Crystal, Symmetry, Theory, "⟨dNN⟩ (Cd site, 6-fold coordination) [Å]"
Sn₄Cd₂S₃Te₃, #10, DFT-r2SCAN, 2.997